1. O3 adsorbed on α-cristobalite SiO2(101) with 4.9 Si-CH3 per nm², coverage 0.61 per nm², reacted: CH3O3 (with CH3 from the surface, on Si): r2SCAN+rVV10 (remark: not checked against measurements; other products may be lower) reaction energy for chemisorption from the gas, with reaction at the surface (negative = exothermic) -2.92 eV